Simulation summary

When RhAuIn4 in P4/mmm is calculated with BEEF-vdW (remark: doubtful: it includes the strain energy of another functional's geometry), the ΔEf is -0.20 eV per atom.
We ran r2SCAN on TaWGe2Si2 in P4/mmm and found that its lattice parameter along the a axis is 3.287 Å, its c lattice constant is 8.164 Å, its density ρ is 10.66 g/cm³, its avg. NN distance rNN is 2.645 Å and its shortest interatomic distance is 2.571 Å.
We ran revPBE0 on CdAl4Sb4S in Cm and found that its calculated largest Eg near the Fermi energy is 2.106 eV and its calculated E_LUMO − E_HOMO is 2.106 eV.
We ran vdW-DF-C09 on Sn_{Al} (site 1 of 2) in ordered Ga0.25Al0.75P in Pmm2 (1 in 12) (remark: doubtful: it includes the strain energy of another functional's geometry) and found that its energy of substitution is 2.11 eV.
When a (110) film of Fe2Ge (about 11 Å thick, with Co for the outermost Fe) is calculated with r2SCAN, the work function φ is 4.64 eV.
We ran PET-OMat-S (machine-learned potential) on SrMgZn2Ge2 in P-3m1 and found that its bulk modulus K is 42 GPa.
When Cl substituting for O (site 1 of 2) in Ca2VO3 in Immm (1 in 24) is calculated with r2SCAN+D3(BJ)-ATM, the total magnetic moment per cell is 1 μB and the maximum site-projected spin moment is 2.705 μB.
We ran r2SCAN on Pd_{Co} in TiTaRuCo in Pmmm (1 in 8) and found that its lattice parameter along the a axis is 3.075 Å, its lattice parameter b is 4.374 Å, its c lattice constant is 4.389 Å, its average distance from the dopant site to its 8 nearest neighbors is 2.738 Å and its volumetric strain based on volume per atom is 0.830 %.